Calculated properties

| Formula | Symmetry | Case | Theory | Theoretical band gap E_g [eV] |
|---|---|---|---|---|
| Mg4ZnS2Te3 | R3m | - | DFT-HSE06 | 2.21 |
| CoSn2I6 | C2/m | - | DFT-r2SCAN | 0.36 |
| Sn2Ge3SiN8 | R3m | -1.5% [0001] uniaxial strain | r2SCANh | 2.86 |
| delafossite CuInO2 | R-3m | - | DFT-HSE06 | 1.70 |
| HfZrAsP | R3m | - | DFT-HSE06 | 0.00 |
| CdZn2O3 | P63mc | fixed MgZn2O3 cell | r2SCAN+D4 | 0.54 |
| TiZrIn | I4mm | - | DFT-HSE06 | 0.00 |
| pyrochlore Sc2Si2O7 | - | 4 GPa | DFT-HSE06 | 5.76 |